DFT results

When interstitial O near the orthorhombic Hf<sub>0.5</sub>Zr<sub>0.5</sub>O<sub>2</sub>(100)/amorphous Al<sub>2</sub>O<sub>3</sub> interface (2.4 Å from interface 1 in a-Al<sub>2</sub>O<sub>3</sub>, bonded to 4 Al for q = 0 and to 3 Al for q = -2) is calculated with hybrid DFT (HSE06) (remark: one site in one model; not converged with the cell's size; this method missed its lab check), the defect charge transition energy (0/-2) above the valence band edge of orthorhombic Hf<sub>0.5</sub>Zr<sub>0.5</sub>O<sub>2</sub> is 2.44 eV, the (0/-2) charge transition level relative to the o-Hf<sub>0.5</sub>Zr<sub>0.5</sub>O<sub>2</sub> CBM, measured downward is 3.13 eV, the E<sub>t</sub> − E<sub>v</sub> (0/-2), a-Al<sub>2</sub>O<sub>3</sub> is 2.02 eV and the CTL (0/-2) depth below the a-Al<sub>2</sub>O<sub>3</sub> CBM is 3.42 eV.